Computed values

trinickel boride (Ni3B) in Pnma, (010) surface, terminated by Ni over NiB | r2SCAN meta-GGA | work function 4.3 eV